First-principles data

Q: What does r2SCAN meta-GGA give for GdAgOTe (P4/nmm, no. 129)?
A: The calculated bandgap energy is 1.74 eV.

Q: What does HSE06 hybrid DFT give for WTa3S8 (P-6m2, no. 187)?
A: The calculated bandgap energy is 0.00 eV.